Simulation summary

scalar-relativistic Hartree-Fock predicts that a single gas-phase pair of neutral Si and Mo atoms (b = 0 trajectory on the lowest electronic state found, as a function of relative translational energy) (remark: not checked against measurements) has a closest-approach distance at 1000 eV of 0.521 Å and a closest-approach distance at 3000 eV of 0.3492 Å.

r²SCAN on r²SCAN+rVV10 geometries predicts that a surface Al atom (bonded to 6 Ni and 4 Al, and to Mg of the adsorbate; 0.1 Å below the adsorbate-free surface's top heavy atom) beside intact adsorbed MgCp2 on NiAl(110) (clean surface) (coverage 1.08 × 10¹⁴ cm⁻²) (remark: partly dissociated, with a bond stretched by over 18%) has a ground-state Bader charge of Al of 1.50 e and a Bader atomic charge q(Al) in the core-hole final state, hole charge counted of -0.20 e.

DFT (r2SCAN) predicts that interstitial In in low-density vitreous SiO2 (averaged over the lowest-energy site in each cell) (remark: not checked against measurements; the glass is a bond-switching model; inside a band) has an ε(2+/1+) − E_v of -0.35 eV.

HSE06 (relaxed in HSE06) gives a-InGaZnO4 with interstitial O (site-averaged value) (remark: a learned potential made the glass; not checked against measurements, and a related check on crystals missed) an E_c − ε(0/1-) of 0.63 eV, an E_c − ε(1-/2-) of 1.44 eV, an ε(0/2-) − E_v of 1.50 eV, an ε(0/1-) − E_v of 1.91 eV and an ε(1-/2-) − E_v of 1.11 eV.

LDA on r²SCAN+rVV10 geometries gives an unsupported (011) thin film of polar orthorhombic HfO2 (space group Pmn21) with a thickness of 3 metal-atom layers (3.4 × 5.1 × 3.8 Å cell setting, bare surfaces identified by the as-cleaved polarization direction) (remark: not checked against measurements; the film left that phase as it relaxed, and what it became depends on the search) a surface excess energy per unit area relative to the parent crystal, averaged over both sides of 1.259 J/m², a total energy relative to the bulk m-phase (P21/c) of 670.0 meV per cation and a vacuum level on the side the polarization points toward minus that on the opposite side of 0.00 eV.

a collision-limit estimate on r²SCAN-D4//PBE0-D3(BJ) gives the gas-phase reaction [GeCl2]2 → 2 GeCl2 (remark: not checked against measurements) a common logarithm of an upper bound on the high-pressure-limit rate constant in s⁻¹ at 200 °C of 9.7, a common logarithm of an upper bound on the high-pressure-limit rate constant in s⁻¹ at 300 °C of 11.1 and a common logarithm of an upper bound on the high-pressure-limit rate constant in s⁻¹ at 400 °C of 12.1.

B2GP-PLYP-D3(BJ)//ωB97X-D3(BJ) gives the SiF2⁻ + SH channel of dissociative attachment to SiF2(SH) in the gas phase (remark: not checked against measurements) a thermodynamic energy threshold E_thr at 0 K of 1.50 eV.

DFT (r2SCAN) predicts that TaN in #225 ([100] tensile deformation with full transverse and shear relaxation) (remark: in r2SCAN the structure is unstable, or nearly so, even before it's strained) has a transverse strain along [010] at 1% tensile strain of -0.2 %, a transverse strain along [010] at 2.5% tensile strain of -0.4 %, a transverse strain along [010] at 5% tensile strain of -0.9 %, a transverse strain along [010] at 7.5% tensile strain of -1.4 %, a transverse strain along [010] at 10% tensile strain of -1.8 % and a transverse strain along [010] at 11.6% tensile strain of -2.1 %.

r²SCAN ΔSCF on r²SCAN+rVV10 geometries gives a C atom (in C12H11Mo; bonded to H, 2 C and Mo; one of 6 alike) of reacted Mo(C6H6)2 (split into C12H11Mo (on Mo) and H (on Mo)) on uncovered (110) face of molybdenum (coverage 0.89 × 10¹⁴ cm⁻²) (remark: not checked against measurements; other products may be lower) a core-level C 1s binding-energy shift (relative to C bonded to H, 2 C and Mo in gaseous Mo(C6H6)2, after adding the adsorbate-free surface's work function) of -0.78 eV, an initial-state part of the C 1s shift (relative to C bonded to H, 2 C and Mo in gaseous Mo(C6H6)2, after adding the adsorbate-free surface's work function) of 1.58 eV and a final-state (screening) part of the C 1s shift (relative to C bonded to H, 2 C and Mo in gaseous Mo(C6H6)2, after adding the adsorbate-free surface's work function) of -2.36 eV.

r²SCAN on r²SCAN+rVV10 geometries gives the reaction Si-OH + NH3 → Si-NH2 + H2O of one molecule with one Si-OH bond in SiO2 glass with six Si atoms per OH group (represented by Si36O75H6) (one representative site: d(Si–O) = 1.61 Å, ∠Si–O–H = 119°, attacked Si neighbors 4 O, leaving O neighbors 1 H + 1 Si) (remark: the same calculation in r2SCAN+rVV10 missed its lab check on reaction energies; the glass is a bond-switching model) a ΔE_rxn (vs. free molecule + empty glass, by-product removed to the gas phase, negative = favourable) of 0.50 eV.

hybrid DFT (HSE06) gives H interstitial near the amorphous HfO2/amorphous InGa3Zn2O8 interface (amorphous HfO2 layer, 3.8 Å away from interface 2, bonded to 1 oxygen when the charge is +1 and to 3 hafnium when it is -1, Fermi level at the top of the valence band of amorphous InGa3Zn2O8, with respect to H2 molecules) (remark: one site in one model; not checked against measurements) a formation energy (q = +1) of -3.18 eV and a formation energy (q = 0) of 2.35 eV.

B2GP-PLYP-D3(BJ)//ωB97X-D3(BJ) predicts that the gas-phase ion-pair formation e⁻ + HfClBr → HfCl⁺ + Br⁻ + e⁻ (remark: not checked against measurements) has a thermodynamic energy threshold E_thr at 0 K of 8.34 eV.